bare Ru(0001), (cyclopentadienyl)tris(dimethylamido)hafnium adsorbed on a full inhibitor layer of methanethiol (bound by MeSH → CH3S* + ½ H2; 6.3 per nm²), 1.57 nm² cell; transition-state theory on optB88-vdW//r2SCAN+rVV10 (remark: not checked against measurements; with estimated vibrations); log10 k_des (k_des in s⁻¹) for desorption of the intact molecule at 150 °C: 10.5; log10 k_des (k_des in s⁻¹) for desorption of the intact molecule at 250 °C: 12.2
amorphous InGaZnO₄ with a low mass density of 4.75 g cm⁻³, O atom (bonded to 1 Ga and 3 Zn; 3.88 Å from the defect) at an O vacancy (charge +2; the missing O was bonded to 1 In, 1 Ga and 1 Zn; nearest metals Zn at 1.9 Å, In at 2.2 Å, Ga at 2.5 Å, Ga at 3.2 Å and Ga at 3.3 Å); HSE06 on r2SCAN geometries (remark: such values missed their lab check; a learned potential made the glass); C_Q (e²qQ/h) of ¹⁷O: 2.30 MHz
hydroxylated α-cristobalite SiO₂(101) (4.9 OH/nm², single silanols), etch step (*O)3Hf(OH) + HF(g) → (*O)3HfF + H2O(g) (HF replacing OH; Hf in place of the reacting Si atom), 1.63 nm² cell; r2SCAN+rVV10; outward dipole difference per cell, μ_final − μ_initial, between the surfaces after and before the step, with any gaseous product desorbed: -0.03 e Å
amorphous HfO2 with 6.7 OH per nm², H2O adsorbed on a full inhibitor layer of pyrrole (bound by pyrrole + OH* → C4H4N* + H2O; 3.3 per nm²), 1.19 nm² cell; r2SCAN+rVV10 (remark: one patch of a glass that a learned potential made); d(O_ads–Hf_surf), shortest: 2.38 Å; net charge of the adsorbed molecule by Bader charge analysis: 0.00 e
Ti-doped zinc-blende GaN (18.8% of cation sites) with 6.25% compensating cation vacancies, stress-free, one quasi-random Ga36Ti9N48 cell; r2SCAN+rVV10; ECN of Ga: 4.0; average bond distance of Ga to its bonded neighbors: 1.944 Å; ECN of Ti: 3.8; average bond distance of Ti to its bonded neighbors: 1.908 Å; ECN of N: 3.7; average bond distance of N to its bonded neighbors: 1.936 Å
CoSi₂(110) slab, fluorite structure, unreconstructed, terrace ending in a whole Si-Co-Si layer, vicinal to (111), third lowest-energy edge termination in PBEsol at midway chemical potentials, whose least coordinated atom is Co with 4 neighbours, with 1 fewer Si atom per period than the crystal and its terraces would have; r2SCAN+rVV10 on rescaled PBEsol geometries (remark: not checked against measurements); specific surface energy (chemical potentials midway between the pure elements' limits): 3.00 J/m²
amorphous Al2O3 with 7.2 OH per nm², Si atom (bonded to 2 N and 2 C) of intact adsorbed SiMe2(NMe2)2, coverage 0.90 per nm²; HSE06 ΔSCF on r2SCAN+rVV10 geometries (remark: its lab check passed, but had no case like this; one small patch, and a learned potential made the glass; the surface is metastable, as it has a lower form); Si 2p3/2 binding energy (referenced to the vacuum level of the adsorbate-free surface, calibrated to one measured line): 106.99 eV
monoclinic (P21/c) HfO2 with Bi on 6.25% of the cation sites and compensating vacancies on 1.56% of the O sites, stress-free, one quasi-random Hf30Bi2O63 cell; DFT-LDA (remark: not checked against measurements); E − E_Pca2_1: -29.7 meV per formula unit